Computed values

We ran HSE06 on Cl substituting for O in Ca3ZnO (space group R-3m, no. 166) (1 out of 7) and found that its substitution energy is 3.19 eV.
When a film with its surfaces parallel to the (100) planes of AuAg4In (ca. 13 Å thick, in the ordered crystal's own setting) is calculated with HSE06, the WF is 4.11 eV.
We ran HSE06 on Ag3Pd2Sn (space group C2) and found that its theoretical electronic band gap is 0.00 eV.
We ran HSE06 on a film with its surfaces parallel to the (11-20) planes of Sc4PdZnGa2 (approx. thickness: 9 Å, orientation: {110} (parent cubic basis), substitution: In for outermost Ga) and found that its theoretical electronic band gap is 0.00 eV.
When a neutral Pt vacancy (next to 9 Pt and 3 Ru) in Ru3RhPt2 (space group P3m1) (54-atom cell) is calculated with r²SCAN+D3(BJ), the density of states within about 0.4 eV of the Fermi energy is 0.991 states/eV per atom.
When a KAgF5(100) slab (space group C2/m, no. 12) (12.7 Å thick) is calculated with r²SCAN, the WF is 8.90 eV.
When Pb3SnS4 (space group P2_1/m, no. 11) is calculated with r²SCAN, the unit-cell parameter a is 7.340 Å, the unit-cell edge length b is 4.196 Å and the unit-cell edge length c is 13.96 Å.
When Cu3AgIn4Te8 (space group Cm, no. 8) is calculated with SevenNet-0 (machine-learned potential), the compression modulus is 39 GPa.